Relaxed structures from a DFT study of these cases:
- interstitial N in Al3V (I4/mmm)
- interstitial N next to a vacancy of Al in Al3V (I4/mmm)
- interstitial N next to a vacancy of V in Al3V (I4/mmm)

They can include metastable forms and reference structures, such as a clean host or a free molecule. Learned potentials proposed many of the starting structures, and made any amorphous part.

A periodic cell (Al192NV64), relaxed in r2SCAN:
257
Lattice="0 0 -16.4825 0 -14.9803 8.2412 -14.9803 0 8.2412" pbc="T T T"
Al 0 -1.896 -14.416
Al -1.892 -0.038 -14.412
Al 0 -3.751 -12.359
V -1.876 -1.877 -12.362
Al -3.747 -0.002 -12.359
Al 0 -0.024 -12.348
Al 0 -9.339 -10.308
Al -1.88 -7.481 -10.305
Al -3.751 -5.616 -10.301
Al 0 -5.618 -10.3
Al -5.62 -3.744 -10.301
Al -1.875 -3.748 -10.301
Al -7.489 -1.872 -10.302
Al -3.746 -1.875 -10.301
Al 0 -1.879 -10.298
Al -9.36 -0.002 -10.302
Al -5.618 0 -10.302
Al -1.873 -0.003 -10.301
N 0 -13.108 -8.241
V 0 -11.151 -8.241
Al -1.893 -9.34 -8.241
V -3.755 -7.483 -8.241
V 0 -7.484 -8.241
Al -5.622 -5.615 -8.241
Al -1.876 -5.617 -8.241
V -7.489 -3.745 -8.241
V -3.747 -3.744 -8.241
V 0 -3.745 -8.241
Al -9.356 -1.876 -8.241
Al -5.617 -1.871 -8.241
Al -1.874 -1.875 -8.241
V -11.23 -0.002 -8.241
V -7.49 0.001 -8.241
Al -3.753 -13.108 -6.177
Al -5.62 -11.233 -6.18
Al -1.892 -11.197 -6.171
Al -7.491 -9.363 -6.181
Al -3.76 -9.35 -6.18
Al 0 -9.339 -6.174
Al -9.36 -7.491 -6.182
Al -5.624 -7.485 -6.181
Al -1.88 -7.481 -6.178
Al -11.229 -5.619 -6.182
Al -7.49 -5.618 -6.18
Al -3.751 -5.616 -6.182
Al 0 -5.618 -6.183
Al -13.1 -3.754 -6.178
Al -9.357 -3.75 -6.181
Al -5.62 -3.744 -6.182
Al -1.875 -3.748 -6.181
Al -11.221 -1.885 -6.18
Al -7.489 -1.872 -6.181
Al -3.746 -1.875 -6.181
Al 0 -1.879 -6.185
Al -13.088 -0.038 -6.171
Al -9.36 -0.002 -6.18
Al -5.618 0 -6.181
Al -1.873 -0.003 -6.182
Al 0 -13.108 -6.109
V -1.856 -13.108 -4.151
V -5.616 -13.108 -4.12
Al -7.49 -11.235 -4.121
Al -3.747 -11.233 -4.118
Al 0 -11.211 -4.107
V -13.105 -9.358 -4.121
V -9.363 -9.363 -4.121
V -5.618 -9.363 -4.12
V -1.876 -9.358 -4.121
Al -11.23 -7.487 -4.123
Al -7.49 -7.491 -4.121
Al -3.75 -7.487 -4.118
Al 0 -7.484 -4.117
V -13.105 -5.618 -4.121
V -9.359 -5.618 -4.121
V -5.621 -5.618 -4.121
V -1.876 -5.618 -4.121
Al 0 -3.751 -4.124
Al -11.23 -3.749 -4.118
Al -7.49 -3.745 -4.121
Al -3.75 -3.749 -4.123
V -13.105 -1.877 -4.121
V -9.363 -1.872 -4.12
V -5.618 -1.872 -4.121
V -1.876 -1.877 -4.121
Al -11.234 -0.002 -4.118
Al -7.49 0 -4.121
Al -3.747 -0.002 -4.123
Al 0 -0.024 -4.134
Al -11.228 -13.108 -2.065
Al -7.49 -13.108 -2.06
Al -3.746 -13.108 -2.06
Al 0 -13.108 -2.061
Al -13.088 -11.197 -2.07
Al -9.36 -11.233 -2.061
Al -5.618 -11.235 -2.06
Al -1.873 -11.232 -2.059
Al -11.221 -9.35 -2.061
Al -7.489 -9.363 -2.061
Al -3.746 -9.361 -2.06
Al 0 -9.356 -2.057
Al -13.1 -7.481 -2.064
Al -9.357 -7.485 -2.06
Al -5.62 -7.491 -2.06
Al -1.875 -7.487 -2.06
Al -11.229 -5.616 -2.06
Al -7.49 -5.618 -2.061
Al -3.751 -5.619 -2.06
Al 0 -5.618 -2.058
Al -1.88 -3.754 -2.064
Al -13.105 -3.748 -2.06
Al -9.36 -3.744 -2.06
Al -5.624 -3.75 -2.06
Al -11.234 -1.875 -2.06
Al -7.491 -1.872 -2.061
Al -3.76 -1.885 -2.061
Al 0 -1.896 -2.067
Al -13.108 -0.003 -2.059
Al -9.363 0 -2.06
Al -5.62 -0.002 -2.061
Al -1.892 -0.038 -2.07
V -3.741 -14.978 0
V 0 -14.978 0
Al -13.032 -13.108 0
Al -9.36 -13.108 0
Al -5.617 -13.108 0
Al -1.872 -13.108 0
V -11.23 -11.233 0
V -7.49 -11.237 0
V -3.741 -11.238 0
V 0 -11.238 0
Al -9.356 -9.359 0
Al -5.617 -9.364 0
Al -1.874 -9.36 0
Al -13.087 -9.34 0
V -11.226 -7.483 0
V -7.489 -7.491 0
V -3.747 -7.491 0
V 0 -7.49 0
Al -13.105 -5.617 0
Al -9.359 -5.615 0
Al -5.622 -5.621 0
Al -1.876 -5.619 0
V -3.755 -3.752 0
V 0 -3.751 0
V -11.234 -3.744 0
V -7.491 -3.745 0
Al -13.107 -1.875 0
Al -9.363 -1.871 0
Al -5.624 -1.876 0
Al -1.893 -1.896 0
V 0 -0.084 0
V -7.49 0.001 0
V -3.75 -0.002 0
Al -11.228 -13.108 2.065
Al -7.49 -13.108 2.06
Al -3.746 -13.108 2.06
Al 0 -13.108 2.061
Al -13.088 -11.197 2.07
Al -9.36 -11.233 2.061
Al -5.618 -11.235 2.06
Al -1.873 -11.232 2.059
Al -11.221 -9.35 2.061
Al -7.489 -9.363 2.061
Al -3.746 -9.361 2.06
Al 0 -9.356 2.057
Al -13.1 -7.481 2.064
Al -9.357 -7.485 2.06
Al -5.62 -7.491 2.06
Al -1.875 -7.487 2.06
Al -11.229 -5.616 2.06
Al -7.49 -5.618 2.061
Al -3.751 -5.619 2.06
Al 0 -5.618 2.058
Al -1.88 -3.754 2.064
Al -13.105 -3.748 2.06
Al -9.36 -3.744 2.06
Al -5.624 -3.75 2.06
Al -11.234 -1.875 2.06
Al -7.491 -1.872 2.061
Al -3.76 -1.885 2.061
Al -13.108 -0.003 2.059
Al -9.363 0 2.06
Al -5.62 -0.002 2.061
V -13.124 -13.108 4.09
V -9.364 -13.108 4.121
V -5.616 -13.108 4.12
Al -11.234 -11.233 4.123
Al -7.49 -11.235 4.121
Al -3.747 -11.233 4.118
Al 0 -11.211 4.107
V -13.105 -9.358 4.121
V -9.363 -9.363 4.121
V -5.618 -9.363 4.12
V -1.876 -9.358 4.121
Al -11.23 -7.487 4.123
Al -7.49 -7.491 4.121
Al -3.75 -7.487 4.118
Al 0 -7.484 4.117
V -13.105 -5.618 4.121
V -9.359 -5.618 4.121
V -5.621 -5.618 4.121
V -1.876 -5.618 4.121
Al -11.23 -3.749 4.118
Al -7.49 -3.745 4.121
Al -3.75 -3.749 4.123
V -13.105 -1.877 4.121
V -9.363 -1.872 4.12
V -5.618 -1.872 4.121
Al -11.234 -0.002 4.118
Al -7.49 0 4.121
V -1.856 -13.108 4.151
Al 0 -13.108 6.109
Al -11.235 -13.108 6.181
Al -7.491 -13.108 6.181
Al -3.753 -13.108 6.177
Al -13.108 -11.232 6.182
Al -9.363 -11.235 6.181
Al -5.62 -11.233 6.18
Al -1.892 -11.197 6.171
Al -11.234 -9.361 6.181
Al -7.491 -9.363 6.181
Al -3.76 -9.35 6.18
Al -13.105 -7.487 6.181
Al -9.36 -7.491 6.182
Al -5.624 -7.485 6.181
Al -11.229 -5.619 6.182
Al -7.49 -5.618 6.18
Al -13.1 -3.754 6.178
Al -9.357 -3.75 6.181
Al -11.221 -1.885 6.18
Al -13.088 -0.038 6.171
V -11.24 -14.978 8.241
Al -13.109 -13.108 8.241
Al -9.363 -13.108 8.241
Al -5.621 -13.108 8.241
Al -1.948 -13.108 8.241
V -11.24 -11.238 8.241
V -7.49 -11.237 8.241
V -3.75 -11.233 8.241
Al -13.107 -9.36 8.241
Al -9.363 -9.364 8.241
Al -5.624 -9.359 8.241
V -11.234 -7.491 8.241
V -7.491 -7.491 8.241
Al -13.105 -5.619 8.241
Al -9.359 -5.621 8.241
V -11.226 -3.752 8.241
Al -13.087 -1.896 8.241
Al -11.235 -13.108 10.301
Al -7.491 -13.108 10.302
Al -13.108 -11.232 10.301
Al -9.363 -11.235 10.302
Al -11.234 -9.361 10.301
Al -13.105 -7.487 10.301
V -13.124 -13.108 12.392
V -9.364 -13.108 12.362
Al -11.234 -11.233 12.359

A periodic cell (Al192NV64, net moment 1.8 μB), relaxed in r2SCAN:
257
Lattice="0 0 -16.4825 0 -14.9803 8.2412 -14.9803 0 8.2412" pbc="T T T"
V 0 0 -16.351
Al 0 -1.888 -14.381
Al -1.888 0 -14.381
Al -3.749 -3.749 -12.355
V -1.876 -1.876 -12.351
Al 0 -3.752 -12.348
Al -3.752 0 -12.348
Al 0 0 -12.346
Al 0 -9.375 -10.31
Al -1.872 -7.496 -10.303
Al -3.746 -5.621 -10.3
Al 0 -5.622 -10.3
Al -5.621 -3.746 -10.3
Al -1.874 -3.748 -10.297
Al -7.496 -1.872 -10.303
Al -3.748 -1.874 -10.297
Al 0 -1.874 -10.293
Al -9.375 0 -10.31
Al -5.622 0 -10.3
Al -1.874 0 -10.293
Al -1.9 -13.08 -8.203
V 0 -11.26 -8.247
V -3.752 -11.228 -8.239
Al -1.873 -9.368 -8.243
V -3.746 -7.493 -8.242
V 0 -7.5 -8.244
Al -5.619 -5.619 -8.242
Al -1.874 -5.623 -8.243
V -11.228 -3.752 -8.239
V 0 -3.75 -8.246
V -7.493 -3.746 -8.242
V -3.748 -3.748 -8.243
Al -13.08 -1.9 -8.203
Al -9.368 -1.873 -8.243
Al -5.623 -1.874 -8.243
Al -1.874 -1.874 -8.239
V -11.26 0 -8.247
V -7.5 0 -8.244
V -3.75 0 -8.246
V 0 0 -8.24
Al -3.753 -13.102 -6.168
Al -5.62 -11.232 -6.18
Al -1.878 -11.227 -6.168
Al -7.49 -9.361 -6.182
Al -3.749 -9.36 -6.18
Al 0 -9.364 -6.179
Al -9.361 -7.49 -6.182
Al -5.619 -7.49 -6.182
Al -1.874 -7.493 -6.182
Al -11.232 -5.62 -6.18
Al -7.49 -5.619 -6.182
Al -3.747 -5.621 -6.185
Al 0 -5.624 -6.19
Al -13.102 -3.753 -6.168
Al -1.875 -3.75 -6.189
Al -9.36 -3.749 -6.18
Al -5.621 -3.747 -6.185
Al -11.227 -1.878 -6.168
Al -7.493 -1.874 -6.182
Al -3.75 -1.875 -6.189
Al 0 -1.871 -6.183
Al -9.364 0 -6.179
Al -5.624 0 -6.19
Al -1.871 0 -6.183
Al 0 -13.093 -6.139
Al -13.093 0 -6.139
Al 0 -3.756 -4.152
Al -3.756 0 -4.152
V -5.619 -13.107 -4.12
V -1.876 -13.104 -4.11
Al -7.49 -11.234 -4.122
Al -3.749 -11.231 -4.114
Al 0 -11.228 -4.107
V -9.36 -9.36 -4.123
V -5.619 -9.362 -4.12
V -1.873 -9.361 -4.12
Al -11.234 -7.49 -4.122
Al -7.49 -7.49 -4.121
Al -3.747 -7.49 -4.122
Al 0 -7.489 -4.122
V -13.107 -5.619 -4.12
V -9.362 -5.619 -4.12
V -5.62 -5.62 -4.123
V -1.875 -5.621 -4.125
Al -3.752 -3.752 -4.13
Al -11.231 -3.749 -4.114
Al -7.49 -3.747 -4.122
V -13.104 -1.876 -4.11
V -9.361 -1.873 -4.12
V -5.621 -1.875 -4.125
V -1.894 -1.894 -4.142
Al -11.228 0 -4.107
Al -7.489 0 -4.122
Al 0 0 -4.071
Al -11.235 -13.094 -2.064
Al -7.496 -13.109 -2.062
Al -3.748 -13.106 -2.056
Al 0 -13.106 -2.052
Al -13.094 -11.235 -2.064
Al -9.359 -11.231 -2.062
Al -5.621 -11.234 -2.059
Al -1.874 -11.232 -2.056
Al -11.231 -9.359 -2.062
Al -7.49 -9.361 -2.062
Al -3.746 -9.36 -2.059
Al 0 -9.358 -2.058
Al -13.109 -7.496 -2.062
Al -9.361 -7.49 -2.062
Al -5.619 -7.49 -2.062
Al -1.872 -7.485 -2.062
Al -11.234 -5.621 -2.059
Al -7.49 -5.619 -2.062
Al -3.749 -5.621 -2.062
Al 0 -5.605 -2.069
Al -13.106 -3.748 -2.056
Al -9.36 -3.746 -2.059
Al -5.621 -3.749 -2.062
Al -1.886 -3.745 -2.064
Al -11.232 -1.874 -2.056
Al -7.485 -1.872 -2.062
Al -3.745 -1.886 -2.064
Al 0 -1.927 -2.112
Al -13.106 0 -2.052
Al -9.358 0 -2.058
Al -5.605 0 -2.069
Al -1.927 0 -2.112
N 0 0 -1.862
Al -13.08 -13.08 0.039
Al -9.368 -13.108 -0.001
Al -5.623 -13.107 -0.002
Al -1.874 -13.106 0.002
V -11.228 -11.228 0.002
V -7.493 -11.235 -0.001
V -3.748 -11.233 -0.002
V 0 -11.23 -0.005
Al -13.108 -9.368 -0.001
Al -9.36 -9.36 -0.001
Al -5.619 -9.361 -0.001
Al -1.874 -9.357 -0.002
V -11.235 -7.493 -0.001
V -7.49 -7.49 -0.001
V -3.746 -7.488 -0.001
V 0 -7.48 -0.003
Al -13.107 -5.623 -0.002
Al -9.361 -5.619 -0.001
Al -5.62 -5.62 -0.001
Al -1.873 -5.613 -0.001
V -3.752 -3.752 0.002
V -11.233 -3.748 -0.002
V -7.488 -3.746 -0.001
V 0 -3.721 -0.006
Al -13.106 -1.874 0.002
Al -9.357 -1.874 -0.002
Al -5.613 -1.873 -0.001
Al -1.9 -1.9 0.039
V -11.23 0 -0.005
V -7.48 0 -0.003
V -3.721 0 -0.006
Al -11.227 -13.102 2.073
Al -7.493 -13.106 2.059
Al -3.75 -13.105 2.052
Al 0 -13.109 2.058
Al -13.102 -11.227 2.073
Al -9.36 -11.232 2.061
Al -5.621 -11.233 2.056
Al -1.875 -11.23 2.052
Al -11.232 -9.36 2.061
Al -7.49 -9.361 2.06
Al -3.747 -9.359 2.056
Al 0 -9.356 2.052
Al -13.106 -7.493 2.059
Al -9.361 -7.49 2.06
Al -5.619 -7.49 2.06
Al -1.874 -7.488 2.059
Al -11.233 -5.621 2.056
Al -7.49 -5.619 2.06
Al -3.749 -5.62 2.061
Al 0 -5.616 2.062
Al -13.105 -3.75 2.052
Al -1.878 -3.753 2.073
Al -9.359 -3.747 2.056
Al -5.62 -3.749 2.061
Al -11.23 -1.875 2.052
Al -7.488 -1.874 2.059
Al -3.753 -1.878 2.073
Al -13.109 0 2.058
Al -9.356 0 2.052
Al -5.616 0 2.062
V -13.104 -13.104 4.132
V -9.361 -13.107 4.121
V -5.621 -13.106 4.116
V -1.894 -13.087 4.099
Al -11.231 -11.231 4.127
Al -7.49 -11.234 4.119
Al -3.752 -11.228 4.112
Al 0 -11.224 4.09
V -13.107 -9.361 4.121
V -9.362 -9.362 4.121
V -5.62 -9.36 4.119
V -1.875 -9.36 4.116
Al -11.234 -7.49 4.119
Al -7.49 -7.49 4.12
Al -3.747 -7.49 4.119
Al 0 -7.491 4.12
V -13.106 -5.621 4.116
V -9.36 -5.62 4.119
V -5.619 -5.619 4.121
V -1.873 -5.619 4.121
Al -11.228 -3.752 4.112
Al -7.49 -3.747 4.119
V -13.087 -1.894 4.099
V -9.36 -1.875 4.116
V -5.619 -1.873 4.121
Al -11.224 0 4.09
Al -7.491 0 4.12
Al 0 -13.053 6.129
Al -13.053 0 6.129
Al -11.232 -13.106 6.185
Al -7.485 -13.109 6.18
Al -3.745 -13.094 6.177
Al -13.106 -11.232 6.185
Al -9.36 -11.234 6.182
Al -5.621 -11.231 6.179
Al -1.886 -11.235 6.177
Al -11.234 -9.36 6.182
Al -7.49 -9.361 6.18
Al -3.749 -9.359 6.179
Al -13.109 -7.485 6.18
Al -9.361 -7.49 6.18
Al -5.619 -7.49 6.18
Al -11.231 -5.621 6.179
Al -7.49 -5.619 6.18
Al -13.094 -3.745 6.177
Al -9.359 -3.749 6.179
Al -11.235 -1.886 6.177
Al -13.106 -13.106 8.243
Al -9.357 -13.107 8.239
Al -5.613 -13.108 8.24
V -11.233 -11.233 8.239
V -7.488 -11.235 8.24
Al -13.107 -9.357 8.239
Al -9.361 -9.361 8.24
Al -5.62 -9.36 8.241
V -11.235 -7.488 8.24
V -7.49 -7.49 8.241
Al -13.108 -5.613 8.24
Al -9.36 -5.62 8.241
Al -11.23 -13.105 10.294
Al -7.488 -13.106 10.3
Al -13.105 -11.23 10.294
Al -9.359 -11.233 10.298
Al -11.233 -9.359 10.298
Al -13.106 -7.488 10.3
V -13.087 -13.087 12.341
V -9.36 -13.106 12.358
Al -11.228 -11.228 12.353
V -13.106 -9.36 12.358

A periodic cell (Al191NV64), relaxed in r2SCAN:
256
Lattice="0 0 -16.4825 0 -14.9803 8.2412 -14.9803 0 8.2412" pbc="T T T"
Al -0.001 -7.494 -12.356
Al -3.745 -3.745 -12.359
Al 0 -3.745 -12.359
V -1.873 -1.859 -12.395
Al -0.006 -9.368 -10.293
Al -1.873 -7.492 -10.297
Al -3.744 -5.617 -10.3
Al -0.001 -5.617 -10.3
Al -5.616 -3.743 -10.301
Al -1.873 -3.742 -10.302
Al -7.491 -1.871 -10.3
Al -3.744 -1.867 -10.307
Al -0.001 -1.867 -10.307
Al -1.873 -9.391 -8.241
Al -5.627 -9.35 -8.241
V -3.743 -7.483 -8.241
V -0.002 -7.483 -8.241
Al -5.615 -5.616 -8.241
Al -1.873 -5.618 -8.241
V -7.488 -3.743 -8.241
V -3.743 -3.738 -8.241
V -0.002 -3.738 -8.241
Al -9.362 -1.873 -8.241
Al -5.615 -1.869 -8.241
Al -1.873 -1.868 -8.241
V -11.246 0.001 -8.241
V -7.491 0.001 -8.241
Al -1.873 -11.285 -6.282
Al -1.873 -14.919 -6.199
Al -3.773 -13.084 -6.219
Al -5.631 -11.218 -6.187
Al -7.497 -9.356 -6.18
Al -3.739 -9.368 -6.189
Al -0.006 -9.368 -6.189
Al -9.364 -7.489 -6.18
Al -5.615 -7.49 -6.18
Al -1.873 -7.492 -6.186
Al -11.232 -5.622 -6.18
Al -7.488 -5.619 -6.181
Al -3.744 -5.617 -6.182
Al -0.001 -5.617 -6.182
Al -13.1 -3.757 -6.179
Al -9.361 -3.748 -6.181
Al -5.616 -3.743 -6.181
Al -1.873 -3.742 -6.18
Al -14.959 -1.886 -6.17
Al -11.23 -1.877 -6.177
Al -7.491 -1.871 -6.182
Al -3.744 -1.867 -6.176
Al -0.001 -1.867 -6.176
Al -13.091 0 -6.175
V -1.873 -13.119 -4.173
Al -3.756 -14.97 -4.135
V -5.622 -13.106 -4.123
Al -11.234 -11.232 -4.119
Al -7.492 -11.232 -4.122
Al -3.738 -11.238 -4.148
Al -0.007 -11.238 -4.148
V -9.363 -9.36 -4.121
V -5.62 -9.361 -4.119
V -1.873 -9.365 -4.124
Al -11.235 -7.489 -4.121
Al -7.49 -7.489 -4.121
Al -3.744 -7.494 -4.127
Al -0.001 -7.494 -4.127
V -13.108 -5.616 -4.12
V -9.363 -5.618 -4.121
V -5.617 -5.616 -4.121
V -1.873 -5.615 -4.12
Al -11.234 -3.747 -4.117
Al -7.491 -3.747 -4.124
Al -3.745 -3.745 -4.124
Al 0 -3.745 -4.124
V -13.107 -1.873 -4.122
V -9.363 -1.874 -4.121
V -5.618 -1.873 -4.119
V -1.873 -1.859 -4.088
Al -11.232 0.001 -4.118
Al -7.494 0.001 -4.123
Al -9.364 -14.979 -2.06
Al -5.618 -14.977 -2.063
Al -1.873 -14.975 -2.073
Al -11.234 -13.102 -2.06
Al -7.49 -13.105 -2.06
Al -3.746 -13.105 -2.069
Al 0.001 -13.105 -2.069
Al -13.094 -11.218 -2.054
Al -9.361 -11.233 -2.059
Al -5.615 -11.235 -2.066
Al -1.873 -11.236 -2.073
Al -11.228 -9.356 -2.062
Al -7.489 -9.363 -2.061
Al -3.743 -9.366 -2.067
Al -0.002 -9.366 -2.067
Al -13.111 -7.49 -2.061
Al -9.362 -7.489 -2.061
Al -5.617 -7.494 -2.062
Al -1.873 -7.494 -2.063
Al -11.237 -5.619 -2.06
Al -7.493 -5.622 -2.061
Al -3.748 -5.623 -2.062
Al -5.625 -3.757 -2.063
Al -1.873 -3.759 -2.068
Al -13.109 -3.743 -2.06
Al -9.365 -3.748 -2.06
Al -11.235 -1.871 -2.059
Al -7.495 -1.877 -2.064
Al -3.767 -1.886 -2.071
Al -5.634 0 -2.066
V -3.74 -14.977 0
V -0.005 -14.977 0
Al -13.118 -13.086 0
Al -9.364 -13.105 0
Al -5.616 -13.106 0
Al -1.873 -13.106 0
V -14.919 -11.182 0
V -11.223 -11.231 0
V -7.488 -11.235 0
V -3.741 -11.24 0
V -0.004 -11.24 0
Al -9.36 -9.36 0
Al -5.614 -9.367 0
Al -1.873 -9.366 0
Al -13.099 -9.35 0
V -11.232 -7.485 0
V -7.49 -7.492 0
V -3.744 -7.492 0
V -0.001 -7.492 0
Al -13.11 -5.616 0
Al -9.365 -5.619 0
Al -5.622 -5.628 0
Al -1.873 -5.623 0
V -7.497 -3.753 0
V -3.757 -3.758 0
V -11.238 -3.743 0
Al -1.873 -1.98 0
Al -13.11 -1.869 0
Al -9.363 -1.873 0
Al -5.641 -1.899 0
V -11.235 0.001 0
V -7.48 0.001 0
V -3.771 -0.047 0
N -1.873 -0.004 0
Al -14.953 -13.084 2.022
Al -9.364 -14.979 2.06
Al -5.618 -14.977 2.063
Al -1.873 -14.975 2.073
Al -11.234 -13.102 2.06
Al -7.49 -13.105 2.06
Al -3.746 -13.105 2.069
Al 0.001 -13.105 2.069
Al -13.094 -11.218 2.054
Al -9.361 -11.233 2.059
Al -5.615 -11.235 2.066
Al -1.873 -11.236 2.073
Al -11.228 -9.356 2.062
Al -7.489 -9.363 2.061
Al -3.743 -9.366 2.067
Al -0.002 -9.366 2.067
Al -13.111 -7.49 2.061
Al -9.362 -7.489 2.061
Al -5.617 -7.494 2.062
Al -1.873 -7.494 2.063
Al -11.237 -5.619 2.06
Al -7.493 -5.622 2.061
Al -3.748 -5.623 2.062
Al -5.625 -3.757 2.063
Al -1.873 -3.759 2.068
Al -13.109 -3.743 2.06
Al -9.365 -3.748 2.06
Al -11.235 -1.871 2.059
Al -7.495 -1.877 2.064
Al -3.767 -1.886 2.071
Al -5.634 0 2.066
Al -14.969 -14.97 4.106
Al -3.756 -14.97 4.135
V -13.103 -13.106 4.118
V -9.363 -13.107 4.121
V -5.622 -13.106 4.123
Al -11.234 -11.232 4.119
Al -7.492 -11.232 4.122
Al -3.738 -11.238 4.148
Al -0.007 -11.238 4.148
V -13.106 -9.361 4.123
V -9.363 -9.36 4.121
V -5.62 -9.361 4.119
V -1.873 -9.365 4.124
Al -11.235 -7.489 4.121
Al -7.49 -7.489 4.121
Al -3.744 -7.494 4.127
V -13.108 -5.616 4.12
V -9.363 -5.618 4.121
V -5.617 -5.616 4.121
V -1.873 -5.615 4.12
Al -11.234 -3.747 4.117
Al -7.491 -3.747 4.124
V -13.107 -1.873 4.122
V -9.363 -1.874 4.121
V -5.618 -1.873 4.119
Al -11.232 0.001 4.118
Al -7.494 0.001 4.123
V -1.873 -13.119 4.173
Al -13.108 -14.977 6.178
Al -9.362 -14.979 6.182
Al -1.873 -14.919 6.199
Al -11.235 -13.105 6.181
Al -7.492 -13.102 6.181
Al -3.773 -13.084 6.219
Al -13.11 -11.235 6.175
Al -9.364 -11.233 6.182
Al -5.631 -11.218 6.187
Al -11.237 -9.363 6.181
Al -7.497 -9.356 6.18
Al -3.739 -9.368 6.189
Al -13.109 -7.494 6.179
Al -9.364 -7.489 6.18
Al -5.615 -7.49 6.18
Al -14.977 -5.623 6.179
Al -11.232 -5.622 6.18
Al -7.488 -5.619 6.181
Al -13.1 -3.757 6.179
Al -9.361 -3.748 6.181
Al -14.959 -1.886 6.17
Al -11.23 -1.877 6.177
Al -13.091 0 6.175
Al -1.873 -11.285 6.282
Al -13.11 -13.106 8.241
Al -9.362 -13.105 8.241
Al -5.607 -13.086 8.241
V -11.237 -11.235 8.241
V -7.503 -11.231 8.241
V -3.806 -11.182 8.241
Al -13.112 -9.367 8.241
Al -9.365 -9.36 8.241
V -11.235 -7.492 8.241
V -7.493 -7.485 8.241
Al -13.103 -5.628 8.241
Al -9.36 -5.619 8.241
V -14.968 -3.758 8.241
V -11.229 -3.753 8.241
Al -13.084 -1.899 8.241
V -14.955 -0.047 8.241
Al -13.108 -14.977 10.304
Al -9.362 -14.979 10.301
Al -11.235 -13.105 10.301
Al -7.492 -13.102 10.301
Al -13.11 -11.235 10.307
Al -9.364 -11.233 10.301
Al -11.237 -9.363 10.302
Al -13.109 -7.494 10.304
Al -14.977 -5.623 10.303
Al -14.969 -14.97 12.377
V -13.103 -13.106 12.365
V -9.363 -13.107 12.362
V -13.106 -9.361 12.36
Al -14.953 -13.084 14.461
